According to r2SCAN+SOC, La4GeP2(010) surface (Cmcm) (film thickness 13.7 Å) has an average DOS within approximately ±0.2 eV of the Fermi level of 0.636 states/eV per atom.
According to HISS, MnAuO3(100) surface (P2_1/m) (film thickness 8.9 Å) (remark: not the ground state) has a maximum local spin moment of 3.633 Bohr magnetons.